{"compound": "Lu3SnC", "space_group": "Pm-3m", "method": "PBEsol with spin–orbit coupling", "Tc with μ* = 0.10 [K]": 0.00, "Tc with μ* = 0.16 [K]": 0.00}
{"compound": "scheelite-type CaMoO4", "space_group": "I41/a", "method": "DFT-r2SCAN", "electron-phonon contribution to the band gap temperature coefficient at room temperature (fixed lattice) [meV/K]": -0.90, "band gap ZPR at fixed lattice parameters [meV]": -636, "constant-volume vibrational band-gap renormalisation at room temperature [meV]": -777}
{"compound": "BiS6Y3", "space_group": "R-3", "system": "at 300 K", "method": "r2SCAN+rVV10", "frequency at which the normalised accumulated lattice thermal conductivity for 100 nm crystallites reaches 50% [1/cm]": 43, "frequency at which the normalised accumulated lattice thermal conductivity for 100 nm crystallites reaches 90% [1/cm]": 139}
{"compound": "Gd7O12Y", "space_group": "I212121", "system": "at 600 K", "method": "DFT-r2SCAN", "median free path ℓ of the phonons that carry heat [nm]": 68, "median heat-carrier speed [km/s]": 2.7, "τ_median of heat-conducting phonons [ps]": 21}
{"compound": "AlCuPt2", "space_group": "P4/mmm", "system": "holes", "method": "r2SCAN with spin–orbit coupling", "remark": "The undoped crystal's own electrons and holes change the coefficient by 10 μV/K or more up to 10²¹ per cm³ at 300 K, up to 10²¹ at 600 K and up to 10²¹ at 900 K, and the second set's often at heavier doping and lower temperature too. Those values hang on the overlap, and on giving electrons and holes the same relaxation time", "maximum power factor divided by relaxation time at room temperature [×10¹⁰ W/(m K² s)]": 1.2, "maximum power factor divided by relaxation time at 600 K [×10¹⁰ W/(m K² s)]": 3.9, "maximum power factor divided by relaxation time at 900 K [×10¹⁰ W/(m K² s)]": 6.6}
{"compound": "Ca2O6VW", "space_group": "P21/c", "method": "r2SCAN+U and HSE06", "low-frequency dielectric constant": 20.0}
{"compound": "In2Ir2Sr", "space_group": "I4/mmm", "method": "DFT-r2SCAN", "dimensionless electron–phonon coupling (EPC) strength λ": 0.30, "relative contribution of the three lowest phonon branches to λ [%]": 53, "Tc [K]": 0.00, "Tc (anisotropic) [K]": 0.00, "phonon-enhanced Sommerfeld coefficient [mJ/(K² mol of formula units)]": 5.8, "spin-summed Fermi-level DOS [per eV per atom]": 0.38}
{"compound": "ZnIr2Se4", "space_group": "Fd-3m", "method": "DFT-r2SCAN", "one-dimensional r.m.s. amplitude of vibration of zinc atoms at 298 K [angstrom]": 0.095, "one-dimensional r.m.s. amplitude of vibration of iridium atoms at 298 K [angstrom]": 0.062, "one-dimensional r.m.s. amplitude of vibration of selenium atoms at 298 K [angstrom]": 0.070}
{"compound": "InS", "space_group": "P63/mmc", "system": "at 300 K", "method": "r2SCAN+rVV10", "median vg of heat-carrying phonons along the direction of lowest κ [km/s]": 0.95, "τ_median of heat carriers along the axis of smallest κ [ps]": 72}
{"compound": "Ag3Se2TaTe2", "space_group": "Cmm2", "method": "r2SCAN and r2SCAN+rVV10", "index of refraction for a-polarized light": 2.473, "refractive index for polarisation parallel to the b-axis": 2.454, "n (E ∥ c)": 2.410}
{"compound": "ordered Ga0.5Al0.5O", "space_group": "R-3m", "system": "at 600 K", "method": "DFT-r2SCAN", "remark": "These force constants put the top of the spectrum at 736 cm⁻¹, where frozen waves give 822, so the fit is doubtful", "κ_lat (a axis) [W m⁻¹ K⁻¹]": 20, "κph ∥ b [W m⁻¹ K⁻¹]": 20, "phonon thermal conductivity parallel to c [W m⁻¹ K⁻¹]": 8.8}
{"compound": "BiKMg", "space_group": "P4/nmm", "system": "holes", "method": "r2SCAN with spin–orbit coupling", "remark": "The undoped crystal's own electrons and holes change the coefficient by 10 μV/K or more up to 10¹⁸ per cm³ at 600 K and up to 10¹⁹ at 900 K, and the second set's often at heavier doping and lower temperature too. Those values, of which some even have their sign reversed, hang on the gap, and on giving electrons and holes the same relaxation time. r2SCAN usually makes a gap too narrow. HSE06 gives these bands a gap of 0.46 eV", "maximum power factor divided by relaxation time at 900 K with a Seebeck coefficient magnitude of at least 100 μV/K [×10¹⁰ W/(m K² s)]": 18}